Simulation summary

When the band of the Si-O stretch of OH bonded to Si (mixed with the motion of the slab's own bonds; the higher in wavenumber of 2 such; one mode per cell) at the reacting site after the step Ge-O-H* + HfCl4 → Ge-O-HfCl3* + HCl (earlier: GeCl4 binds at O-H and loses Cl as HCl, then H2O replaces the grafted group's Cl with OH, releasing HCl (three times)) on hydroxylated (101) face of α-cristobalite SiO<sub>2</sub> with 4.9 OH nm⁻² present as single silanols (1.6 nm² supercell) is calculated with r²SCAN+rVV10 (remark: not checked against measurements; the product may have lower forms), the absolute IR intensity A per cell (E-field perpendicular to the surface) is 19 km/mol.
When the band of the Ge-N stretch of N bonded to two C and Ge (the higher in wavenumber of 2 such; one mode per cell) at the reacting site after the step Hf(NEtMe)4 → Hf(NEtMe)3* + NEtMe* on clean Ge(100)-p(2×2) with buckled dimers (1.3 nm² supercell) is calculated with r²SCAN+rVV10 (remark: not checked against measurements; the product may have lower forms), the absolute IR intensity A per cell (E-field perpendicular to the surface) is 2.3 km/mol.
When the band of the scissor of SnH2 bonded to Ge (one mode per cell) at the reacting site after the step SnH4(g) → SnH3* + H* (at neighbouring atoms of two dimers in one row (bare Si and bare Ge)) on bare Si(001)-2×1 (2.4 nm² supercell) is calculated with PBEsol (remark: not checked against measurements; the product may have lower forms), the absolute IR intensity A per cell (E-field perpendicular to the surface) is 55 km/mol.
When the band of the O-H stretch of weakly hydrogen-bonded OH bonded to two Zn (one mode per cell) at the reacting site after the step O-AlCl2* + H2O → O-AlCl(OH)* + HCl (earlier: AlCl3 monomer binds at O-H and loses Cl as HCl) on amorphous InGaZnO4 with 6.9 OH per nm² (1.2 nm² cell) is calculated with rev-vdW-DF2 (remark: not checked against measurements; one small patch, and a learned potential made the glass; the product may have lower forms), the absolute IR intensity A per cell (E-field perpendicular to the surface) is 12 km/mol.
We ran PBEsol on the band of the antisymmetric N-H stretch of weakly hydrogen-bonded NH2 bonded to Hf and Si (one mode per cell) at the reacting site after the step N-H* + HfCl4 → N-HfCl3* + HCl on β-Si<sub>3</sub>N<sub>4</sub>(0001) with surface densities of 6.0 nm⁻² for NH<sub>2</sub> and 6.0 nm⁻² for NH (1.5 nm² supercell) (remark: not checked against measurements; the product may have lower forms; rough, from few k-points) and found that its IR intensity per cell summed over both in-plane directions is 140 km/mol.
We ran PBEsol on the band of the symmetric N-H stretch of NH2 bonded to two Mo (2 modes per cell) at the reacting site after the step N2H4 → NH2* + NH2* (N2H4 dissociates at its N-N bond) on bare Mo(110) (1.1 nm² cell) (remark: not checked against measurements; the product may have lower forms) and found that its absolute IR intensity A per cell (E-field perpendicular to the surface) is 0.2 km/mol.
We ran r²SCAN+rVV10 on the band of the Hf-Cl stretch of Cl bonded to Hf (one mode per cell) at the reacting site after the step O-H* + O-HfCl3* → (O)2HfCl2* + HCl (earlier: HfCl4 binds at O-H and loses Cl as HCl) on amorphous HfO<sub>2</sub> slab bearing 6.7 OH per square nanometer of surface (1.2 nm² supercell) (remark: not checked against measurements; one small patch, and a learned potential made the glass; the product may have lower forms; less sure, as it couples to atoms that were held) and found that its absolute IR intensity A per cell (E-field perpendicular to the surface) is 16 km/mol.
When the band of the torsion of CH3 bonded to N (mixed with the skeletal bend at N bonded to two C, Hf and Ru; rock of CH3 bonded to N; the higher in wavenumber of 2 such; one mode per cell) at the reacting site after the step Hf(NMe2)4 → Hf(NMe2)3* + NMe2* on bare Ru(0001) (1.0 nm² cell) is calculated with PBEsol (remark: not checked against measurements; the product may have lower forms), the absolute IR intensity A per cell (E-field perpendicular to the surface) is 0.5 km/mol.
When the band of the O-H stretch of weakly hydrogen-bonded OH bonded to two Al (2 modes per cell) at the reacting site before the step O-H* + (O)2MoF4* → (O)3MoF3* + HF (earlier: MoF6 binds at O-H and loses F as HF, then the grafted group loses F as HF to another O-H) on hydroxylated α-Al2O3(0001), with 15.3 bridging OH per nm² (1.4 nm² cell) is calculated with r²SCAN+rVV10 (remark: not checked against measurements), the absolute IR intensity A per cell (E-field perpendicular to the surface) is 49 km/mol.
When the band of the rock of CH2 bonded to C and Zn (mixed with the rock of CH3 bonded to C; one mode per cell) at the reacting site before the step ZnEt* → Zn* + Et* (earlier: ZnEt2 dissociates at its bond to Et) on uncovered (111) face of iridium (1.0 nm² supercell) is calculated with PBEsol (remark: not checked against measurements), the absolute IR intensity A per cell (E-field perpendicular to the surface) is 0.2 km/mol.